First-principles data

Within DFT-PBEsol, ordered Mg0.25Hg0.25Zn0.5Te [I-42m] is found to have a bulk modulus of 44 GPa.

MoVGe4 [Cmmm] was studied in DFT-PBEsol, where its bulk modulus equals 164 GPa.

AuKS2 [Pmmm] was studied in DFT-PBEsol, where its bulk modulus equals 28 GPa.

ThTeF2 [Pmmn] was studied in DFT-PBEsol, where its bulk modulus equals 100 GPa.

ordered BeCdS0.5Te1.5 [P-4m2] was studied in MACE-MPA-0 (machine-learned potential), where its bulk modulus equals 50 GPa.

ordered Cd1.5Hg0.5BeTe3 [P3m1] was studied in DFT-PBEsol, where its bulk modulus equals 45 GPa.

Within DFT-PBEsol, ordered AuHgScTe0.5S2.5 [P1] is found to have a bulk modulus of 27 GPa.

Within DFT-PBEsol, MnCu2SiSe4 [I-42m] is found to have a bulk modulus of 72 GPa.

Within HISS, ScRuRhGa [F-43m] is found to have a bulk modulus of 193 GPa.

CaIrPtSi2 [I-4m2] was studied in DFT-HSE06, where its bulk modulus equals 154 GPa.

Within DFT-PBEsol, Ge3Si5C8 [P3m1] is found to have a bulk modulus of 208 GPa.

SnZnCuLiS2Se2 [P1] was studied in MACE-MPA-0 (machine-learned potential), where its bulk modulus equals 45 GPa.